DFT results

According to HLE17, Cs2CuRhF6 in Fm-3m, no. 225 has a conduction-band effective mass of 1.43 mₑ.